Computed values

gas-phase dissociative ionization e⁻ + Mo(C4H6)(CO) → Mo(CO)⁺ + 1,3-C4H6 + 2 e⁻, ligand: butadiene / ωB97M-V//ωB97X-D3(BJ) (remark: not checked against measurements; unsure, as CCSD(T) disagrees) / thermochemical onset at 0 K: 8.96 eV
diamond cubic Si (Fd-3m), Sb on Si's site next to interstitial N, charge +1, spin 1/2, about Cs symmetry, nucleus: Si with 1 N at 1.73 Å and 2 Si at 2.29 Å, with the most spin / HSE06 (remark: sensitive to the k-mesh; the isotropic part lacks core polarization) / A_iso(²⁹Si): -149 MHz / b(²⁹Si) (A∥ = a + 2b): -49.0 MHz
6R-CaSi2 (R-3m), r2SCAN structure / PBEsol + Boltzmann transport with a constant mean free path (remark: not checked against measurements) / transverse orbital magnetoresistance ratio averaged over three axes for field times mean free path of 100 T nm: 0.47 % / transverse orbital magnetoresistance ratio averaged over three axes for field times mean free path of 1000 T nm: 25 % / ordinary (orbital) longitudinal magnetoresistance averaged over three axes at a field–mean-free-path product of 100 T nm: 0.13 % / ordinary (orbital) longitudinal magnetoresistance averaged over three axes at a field–mean-free-path product of 1000 T nm: 3.8 %
appearance of Mo⁺ from gas-phase MoCl under electron impact (co-products: Cl + 2 e⁻) / PBE0-D3(BJ)//ωB97X-D3(BJ) (remark: not checked against measurements) / thermochemical onset at 0 K: 10.94 eV